Calculated properties

surface reaction SiClCH3* → SiCH3* + Cl* on the Ni-terminated δ-Ni2Si(100) surface (axes b < a < c); rev-vdW-DF2; Si-Cl distance in the transition state (breaking bond): 2.77 Å; magnitude of the transition state's imaginary frequency (rigid slab): 60 cm-1; net Bader charge on the adsorbate in the transition state: 0.09 e; zero-point correction to the forward barrier: -0.02 eV
the gas-phase dissociative ionization e⁻ + AlCl(NEt2) → Al(NEt2)⁺ + Cl + 2 e⁻; ωB97M-V//ωB97X-D3(BJ) (remark: not checked against measurements); thermochemical threshold energy at 0 K: 10.87 eV
free-standing (0001) film of 4 cation layers cut from layered hexagonal (P63/mmc) ZnO, indexed with a = 3.4 Å, b = 3.4 Å, c = 4.4 Å, no adsorbates; r2SCAN+rVV10 (remark: not checked against measurements); surface stress along the cell's 3.42 Å edge (positive if tensile): 2.93 N/m; surface stress perpendicular to the cell's 3.42 Å edge (positive if tensile): 2.93 N/m; magnitude of the shear surface stress along the cell's 3.42 Å edge: 0.01 N/m
the aqueous oxidation of the Si-Si bond of SiH(OH)-Si on an edge of a ten-atom cage cut from silicon and capped with H, as on a (100) face (a cluster model of silicon) by H2O2, 3 further explicit waters, etchant at 1 mol/L, multistep oxidation; LC-ωPBE-D3(BJ)/SMD//B3LYP-D4 (remark: this method missed its lab check; in ωB97M-V/SMD it lies below a neighboring minimum, so is no barrier from that side); Gibbs energy of the first transition state relative to the separated reactants (Si-O forms and H transfer, 25 °C): 72.7 kJ/mol
wurtzite-type AlN with magnesium substituted on 12.5% and titanium on 12.5% of the cation sites, σ = 0, Al<sub>36</sub>Mg<sub>6</sub>Ti<sub>6</sub>N<sub>48</sub> SQS (one configuration), lowest path found for P reversal of 48 f.u., no constraint on the path; r²SCAN (remark: not checked against measurements); switching barrier: 67.8 meV per formula unit
Al<sub>2</sub>O<sub>3</sub> (amorphous, initially bare) after HCl adsorption to a surface coverage of 14.4 per square nanometer, 1.11 nm² supercell; HSE06//r2SCAN+rVV10 (remark: a rebuilt layer, which a real surface needn't reach; one patch of a glass that a learned potential made); shift of the vacuum level from the unmodified surface (against the potential deep in the slab): 0.44 eV
gas-phase dissociative ionization e⁻ + GeMe(OH)3 → GeMe(OH)2 + OH⁺ + 2 e⁻; r2SCAN-D4//ωB97X-D3(BJ) (remark: not checked against measurements); thermochemical threshold energy at 0 K: 17.35 eV
NH<sub>3</sub> adsorbed on Al/Ni-terminated NiAl(110), supercell area of 0.94 nm²; optB88-vdW//rev-vdW-DF2 (remark: not checked against measurements); mean adsorption energy per adsorbate (negative if bound) (1.1 per nm²): -0.88 eV; mean adsorption energy per adsorbate (negative if bound) (2.1 per nm²): -0.81 eV; mean adsorption energy per adsorbate (negative if bound) (3.2 per nm²): -0.72 eV; mean adsorption energy per adsorbate (negative if bound) (4.3 per nm²): -0.67 eV; mean adsorption energy per adsorbate (negative if bound) (5.3 per nm²): -0.54 eV; mean adsorption energy per adsorbate (negative if bound) (6.4 per nm²): -0.45 eV
amorphous Si<sub>40</sub>C<sub>44</sub>H<sub>60</sub> (SiC:H, [H] = 42 at.%), reaction Si-Si + HF → Si-F + H-Si of one molecule with one Si-Si bond, at one 2.49 Å bond picked for a low product, with the attacked Si bonded to 1 H, 2 C and 1 Si, and the leaving Si to 3 C and 1 Si at angles of 98°, 107° and 135° to the bond, with the molecule beside it, before it reacts; r2SCAN+rVV10 (remark: the glass is a bond-switching model); distance from the attacked Si to the leaving Si: 2.49 Å; distance from the attacked Si to the molecule's F: 5.36 Å; distance from the molecule's F to the transferred H: 0.96 Å; distance from the leaving Si to the transferred H: 6.70 Å
amorphous InGaZnO_x (In/Ga/Zn molar ratio 4/2/3), O atom (of a hydroxyl; neighbours Zn at 2.10 Å (which has 4 O), In at 2.16 Å (6 O), In at 2.25 Å (6 O); H at 0.989 Å; 0.99 Å from the defect) at interstitial H (charge +1; as a hydroxyl; nearest metals Zn at 2.4 Å, Zn at 2.5 Å, Ga at 2.6 Å, In at 2.7 Å and In at 2.8 Å); LAK ΔSCF on r2SCAN geometries (remark: a learned potential made the glass; without the cell's charged background, about 0.2 eV higher per unit of positive charge); core-level O 1s binding-energy shift (relative to its element's mean in the defect-free film): 1.32 eV
uncovered Pt(111) substrate, one impact of a neutral 6.8 eV Xe atom, polar angle of incidence 45°, impact parameters of 1.08 Å and 1.87 Å with respect to two first-layer Pt atoms, surface temperature 0 K, depth counted downward from the top host atom; r2SCAN molecular dynamics (remark: one trajectory, not a mean); depth of the projectile (at 1.3 fs): -4.24 Å; depth of the projectile (at 24 fs): -3.72 Å; depth of the projectile (at 44.4 fs): -3.26 Å; depth of the projectile (at 64.8 fs): -2.80 Å; depth of the projectile (at 85.7 fs): -2.35 Å; depth of the projectile (at 108.3 fs): -1.96 Å
N on O's site in amorphous Ga-Zn oxide (Ga:Zn = 1:1), at an O site originally bonded to Ga at 1.91 Å, Zn at 1.98 Å, Zn at 2.00 Å, Zn at 2.02 Å; HSE06 (remark: a learned potential made the glass; not checked against measurements, and a related check on crystals missed; one site in one model); reaction energy of filling the O vacancy (negative if favourable) (from ½N2, charge 0 when empty and -1 when filled, Fermi level at the conduction band minimum): -0.30 eV; reaction energy of filling the O vacancy (negative if favourable) (from ½N2, charge +2 when empty and -1 when filled, Fermi level at the conduction band minimum): 0.36 eV
pristine TiN(100) against an amorphous SiO<sub>2</sub> surface carrying 4.1 OH groups per nm², initial uptake of RuO4 after the inhibitor butylphosphonic acid (100 Pa; a layer with a one-molecule gap in each cell wherever it stays), at 10 Pa precursor; transition-state theory on rev-vdW-DF2//r2SCAN+rVV10 (no better than guessing on published processes) (remark: this method missed its lab check on sticking probabilities; first steps on ideal surfaces, not a film's selectivity; one patch of a glass that a learned potential made; the slab has a lower form; this approach missed its lab check on selectivity; uptake on TiN(100) is rough); log10 of the uptake rate on TiN(100) over that on SiO2 (150 °C): 10.7; log10 of the uptake rate on TiN(100) over that on SiO2 (250 °C): 9.3; log10 of the uptake rate on TiN(100) over that on SiO2 (350 °C): 9.2
freestanding (111)-oriented HfO<sub>2</sub> thin film 2 cation layers thick, cut from the ferroelectric orthorhombic Pca2_1 phase, polar c axis, in-plane lattice parameters relaxed, as-cut surface areas, clean surfaces, faces labeled by the as-cut polarization; r2SCAN+rVV10 (remark: not checked against measurements; the film left that phase as it relaxed, and what it became depends on the search); spacing between cation layers 1 and 2 (counted from the polarization's positive face): 3.269 Å
CoSn-type NiIn, DFT-r2SCAN optimised crystal structure; r²SCAN; mean Fermi velocity: 7.25 ×10⁵ m/s
ferroelectric t-BaTiO<sub>3</sub>(001) (P4mm) between (001)-oriented vanadium plates with no voltage across them, 17 cation planes thick, ending in BaO, bcc V strained to fit the film, abrupt single-domain model, polarity named as it started; LDA on r2SCAN+rVV10 geometries (remark: the same calculation in HSE06 missed its lab check; the electrode is strained by up to 5.9%; the film lost most of its polarization as it relaxed; carriers spilled into the film in r2SCAN+rVV10, so barriers and fields reflect a pinned band edge, not the interface; rough, as the potential in the film isn't linear); electron barrier (interface that the polarization points away from): -0.46 eV; electron barrier (interface that the polarization points toward): -0.48 eV; hole barrier (interface that the polarization points away from): 2.17 eV; hole barrier (interface that the polarization points toward): 2.19 eV
α-quartz SiO<sub>2</sub>(0001) with initially 9.7 Q2 silanols (OH groups) per nm², after 4.2 HCl per nm² have adsorbed, 1.44 nm² supercell; HSE06//r2SCAN+rVV10; shift of the vacuum level from the unmodified surface (against the potential deep in the slab): 0.80 eV
Si-terminated IrSi(011) with adsorbed cyclo[CH<sub>2</sub>CH<sub>2</sub>CH<sub>2</sub>CHCH] (axes b < a < c); detailed balance with unit sticking on rev-vdW-DF2 (remark: this method missed its lab check on binding energies); log10 of the desorption rate constant in s⁻¹ (200 °C): 5.8; log10 of the desorption rate constant in s⁻¹ (300 °C): 8.0; log10 of the desorption rate constant in s⁻¹ (400 °C): 9.4
Rh(OAc)(g) dissociating to Rh(g) and OAc(g); B2GP-PLYP-D3(BJ)//ωB97X-D3(BJ) (remark: not checked against measurements; a ground state's spin is unsure; an atom's spin-orbit lowering may be too small); bond dissociation energy at 0 K: 3.54 eV
cyclo[C(C(CH<sub>3</sub>)<sub>2</sub>)CHCHC(CH<sub>3</sub>)(O)CHCH]* → cyclo[C(C(CH<sub>2</sub>)(CH<sub>3</sub>))CHCHC(CH<sub>3</sub>)(O)CHCH]* + H* on Ru(10-11); rev-vdW-DF2 (remark: this method missed its lab check); activation barrier from the adsorbed reactant: 0.40 eV
third transition state in the aqueous cleavage of the B-N bond of B(OH)2-NHBH2 (a cluster model of boron nitride) by HF, 3 further explicit waters, etchant at 1 mol/L, associative path; at this point: B-N breaks; ωB97M-V/SMD//B3LYP-D4; B-N Wiberg bond order (bond to the leaving group): 0.34; intrinsic atomic orbital charge on the central B: 0.98 e; intrinsic atomic orbital charge on the leaving N: -0.78 e
the aqueous equilibrium [Cr(H2O)6]³⁺ + C5H7O2⁻ ⇌ [Cr(C5H7O2)(H2O)4]²⁺ + 2 H2O, ligand, in any protonation state: acetylacetonate; PBE0-D3(BJ)/SMD//B3LYP-D4 with no outer waters (remark: the same calculation in ωB97M-V/SMD missed its lab check; the method's mean absolute error on like measurements is 8.8 log units); log10 of the binding constant at 25 °C: 27.9
amorphous InGaZnO4 (cooled at 3 K/ps), O atom (neighbours Zn at 2.00 Å (which has 4 O), In at 2.24 Å (6 O), In at 2.25 Å (6 O), In at 2.26 Å (6 O); 2.58 Å from the defect) at interstitial H (charge 0; as H on metal; nearest metals Zn at 1.8 Å, Zn at 1.9 Å, In at 2.5 Å, Ga at 2.8 Å and Zn at 3.4 Å); HSE06 on r2SCAN geometries (remark: a learned potential made the glass; the structure isn't a minimum in HSE06; this form is never the stable one in HSE06); isotropic ¹⁷O hyperfine coupling: -20.6 MHz; principal ¹⁷O hyperfine value (smallest in size): -4.3 MHz; principal ¹⁷O hyperfine value (middle in size): -4.7 MHz; principal ¹⁷O hyperfine value (largest in size): -52.7 MHz
Ga<sub>2</sub>O<sub>3</sub> [R-3c, no. 167], 1/3[11-20](0001) slip, slip between atomic layers separated by 0.59 Å; r²SCAN; slip vector length: 4.986 Å